First-principles data

We ran r²SCAN on the F_O defect in melt-quenched amorphous InGaZnO4 (quench rate: 3 K/ps) (In–O bond distances of 2.06, 2.09 and 2.10 Å at this oxygen site before the defect is introduced) (remark: a learned potential made the glass; not checked against measurements; one site in one model) and found that its energy change on filling the oxygen vacancy from ½F2 (charge 0 before and +1 after, Fermi level at the conduction band edge, negative if favourable) is -4.71 eV and its energy change on filling the oxygen vacancy from ½F2 (charge +2 before and +1 after, Fermi level at the conduction band edge, negative if favourable) is -5.03 eV.
We ran r²SCAN on the 11 non-hydroxyl O atoms (those within 4 Å of the defect) at interstitial H (charge +1; as a hydroxyl; nearest metals Zn at 2.6 Å, In at 2.7 Å, Zn at 2.8 Å, In at 2.9 Å and In at 3.2 Å) in a-In-Zn-O (cation ratio In:Zn = 5:1) (remark: not checked against measurements; a learned potential made the glass; without the cell's charged background, about 0.2 eV higher per unit of positive charge) and found that its average initial-state O 1s BE shift vs. the same atoms in the defect-free cell is 0.12 eV.
When the recoil ejection of HfF from the surface of fluorinated monoclinic HfO2(001), with 7.6 bridging F per nm² (kick along the outward normal to the group HfF as a whole with ligands that it shared with its neighbours, which has 4 Hf-O, 1 Hf-F and 1 F-Hf bonds to the surface and whose Hf lies 1.13 Å below the highest atom, 1.06 nm² cell at 0 K, one trajectory after a recoil of 14.26 eV) is calculated with r2SCAN molecular dynamics (remark: may be off, as the trajectory didn't conserve energy well), the maximum pull-back force F_max(HfF) is 6.47 eV/Å, the vertical displacement of HfF at maximum force is 2.15 angstrom, the angle of departure from the surface normal as the recoiling HfF2O comes clear is 16 °, the tangential translational energy of the HfF2O fragment as it breaks free of the surface is 0.07 eV, the rotational and vibrational kinetic energy of HfF2O on leaving the surface is 0.94 eV and the kinetic energy Ek of the slab as the HfF2O comes free of the surface is 2.55 eV.
When neutral aqueous hydrolysis of the Si–N linkage in a Si(OSiH3)2(OH)-NHSiH3 cluster representing silicon oxynitride (microsolvated by 3 additional waters, in pure water, associative channel, not the lowest located) is calculated with PBE0-D3(BJ)/SMD//B3LYP-D4 (remark: this method missed its lab check; ωB97M-V's Si-N barriers are far below those from measured etch rates), the free energy of activation ΔG_act (25 °C, max. rise from reactants or any prior minimum) is 76.5 kJ mol⁻¹.
We ran RPBE ΔSCF on r2SCAN+rVV10 geometries on a surface Ru atom (bonded to H and 9 Ru; level with the adsorbate-free surface's top heavy atom; one of 6 alike) beside reacted PH3 (split into P (on Ru) and 3 × H (on Ru)) on clean Ru(0001) (0.99 nm⁻² coverage) (remark: its lab check passed, but had no case like this; other products may be lower) and found that its Fermi-referenced Ru 3d5/2 XPS binding energy calibrated to a single measured peak is 279.70 eV and its Ru 3d5/2 binding energy shift relative to the substrate peak is -0.29 eV.
We ran r2SCAN+rVV10 on Cl adsorbed on clean Cu(111), coverage 1.5 nm⁻² (cell area 0.66 nm²) (remark: from a provisional projection) and found that its average ICOHP(Cl–Cu) (added Cl at fcc site, bound to 3 Cu) is -1.24 eV and its average order of the Cl–Cu bonds as given by ICOBI for added chlorine occupying an fcc hollow and attached to 3 Cu is 0.16.
When an unsupported 8-cation-layer Hf0.5Zr0.5O2 (110) slab cleaved from the tetragonal P42/nmc phase (Miller indices referred to a 3.6 × 3.6 × 5.2 Å cell, alternating Hf and Zr planes, clean surface) is calculated with r2SCAN+rVV10 (remark: not checked against measurements), the energy of the parent bulk crystal relative to the bulk monoclinic (P21/c) phase is 94.9 meV per cation.
We ran PBEsol on Cr migration by the interstitial mechanism in α-quartz SiO2 in P3221 (path: the lowest for long-range travel along one line, charge 0) (remark: a rival form or path lies close; the supercell may bias an open shell's anisotropy; not checked against measurements) and found that its lowest principal value of the elastic dipole difference, saddle point minus orientation-averaged ground state (positive = expansive) is -8.9 eV, its intermediate principal component of the activation elastic dipole, saddle point minus orientation-averaged ground state (positive if it expands the crystal) is -1.0 eV and its largest eigenvalue of ΔPij = Pij(saddle) − ⟨Pij(ground state)⟩ averaged over orientations (positive for lattice expansion) is 0.9 eV.
We ran HISS on Ge on Ga's site next to interstitial H in wurtzite GaN in P63mc (net spin 0 μB at charge +2 and 1 μB at charge +1, in a metastable form at charge +2) (remark: one charge is never the lowest (negative U); the pair isn't bound at some charges; this method missed its lab check) and found that its (2+/+) double donor level above the valence band is 2.73 eV and its (2+/+) double donor level below the conduction band is 1.33 eV.
When the reaction O-H* + MoCl5 → O-MoCl4* + HCl at a full inhibitor layer of acetic acid (bound by AcOH + OH* → C2H3O2* + H2O; 5.4 per nm²), less one molecule per cell, on non-crystalline Al2O3 with 7.2 surface OH groups per square nanometer (supercell area of 1.11 nm²) is calculated with optB88-vdW//r2SCAN+rVV10 (remark: not checked against measurements; a surface atom is drawn up, over an unknown barrier; one patch of a glass that a learned potential made; the reference layer relaxed to a lower form; the slab has a lower form), the energy of the adsorbed products relative to the separated reactants is -0.58 eV and the reaction energy to the fully separated products, referenced to the separated reactants is 0.05 eV.
We ran r²SCAN on a Zn atom (bonded to 4 O at 1.92 to 2.09 Å) in a-In-Zn-O (cation ratio In:Zn = 1:5) (sample 1, generated by quenching, no defect introduced) (remark: such values missed their lab check; a learned potential made the glass) and found that its ⁶⁷Zn quadrupole coupling constant (C_Q) is 16.9 MHz and its electric-field-gradient (EFG) asymmetry η is 0.78.
When Mg on Cu's site in CuAl2 in I4/mcm (rich limits set by the pure elements or spontaneous vacancies, ignoring other compounds) is calculated with r²SCAN (remark: not checked against measurements), the solution energy of Mg under Cu-rich conditions, relative to bulk Mg is 1.76 eV and the solution energy of Mg under Al-rich conditions, relative to bulk Mg is 1.28 eV.
When the gas-phase reaction SiH2I2 → SiHI + HI is calculated with transition-state theory on r2SCAN-D4//PBE0-D3(BJ) with Lindemann falloff (remark: the same calculation in ωB97M-V missed its lab check on main-group rates; the saddle lies below the separated products), the lg(k/s⁻¹) at 300 °C in 100 Pa of N2 is -10.3.
When the Al–Ga complex (Al_Si–Ga_Si) in c-Si (lowest-energy configuration for each charge state) is calculated with DD-r2SCAN (remark: the pair may not be bound), the relaxation volume (charge state -2, electron reservoir at the VBM) is 8.0 Å³, the V_rel (q = -2, EF = CBM) is 13.4 Å³, the linear strain dependence of the formation energy under in-plane biaxial tension on (001), defect charge -2, Fermi level pinned at the valence band edge is -62 meV/%, the dE_f/dε for uniaxial stress ∥ [110] (ε > 0 in tension, q = -2, EF = E_VBM, min. over orientations) is -30 meV/% and the max. dE_f/dε over orientations (uniaxial stress ∥ [110], tensile ε > 0, q = -2, EF = E_VBM) is -29 meV/%.
We ran PBE0-D3(BJ)//ωB97X-D3(BJ) on the gas-phase dissociation GeMe3(NSi2H6) → GeMe3 + NSi2H6 (remark: not checked against measurements) and found that its D_0 is 4.05 eV.
When the ionizing collision of an electron with a free SiClBrI2 molecule producing SiClBrI + I⁺ + 2e is calculated with ωB97M-V//ωB97X-D3(BJ) (remark: not checked against measurements), the 0 K thermochemical threshold energy is 13.25 eV.